DFT results

formula & symmetry & system & functional & cell volume per atom [Å3/atom] \\
\hline
Hf2TiNbN4 & Pmn21 & -1% biaxial strain in the (001) plane & rSCAN & 10.6 \\